Simulation summary

Y6BiO12 (No. 148), -2.4% uniaxial strain along [0001], other dimensions held by MACE-MPA-0 (machine-learned potential) (remark: without LO-TO splitting) => highest Γ-point phonon frequency 627 cm-1